formula  method  remark  log10 of the desorption rate constant in s⁻¹ (200 °C)  log10 of the desorption rate constant in s⁻¹ (300 °C)  log10 of the desorption rate constant in s⁻¹ (400 °C)
cyclo[CH2CH2CH2CH2CHCH] on the Mo/Si-terminated tetragonal MoSi2(110) surface  detailed balance with unit sticking on r2SCAN+rVV10//rev-vdW-DF2  the same calculation in rev-vdW-DF2 missed its lab check on binding energies  2.1  4.9  6.8
adsorbed CH3N(CH3)CH2CH2NCH2 on Al-terminated Ni2Al3(10-11)  detailed balance with unit sticking on RPBE//rev-vdW-DF2  the same calculation in rev-vdW-DF2 missed its lab check on binding energies  2.7  5.7  7.8
adsorbed CH3CH(CH3)NCHCHNC(CH2)CH3 on Al-terminated NiAl(100)  detailed balance with unit sticking on optB88-vdW//rev-vdW-DF2  the same calculation in rev-vdW-DF2 missed its lab check on binding energies  -33.5  -23.9  -17.3